Computed values

Pb₃GeSi₆ [R3m] was studied in RPBE (remark: doubtful), where its density of states within about 0.2 eV of the Fermi level equals 0.125 states/eV per atom.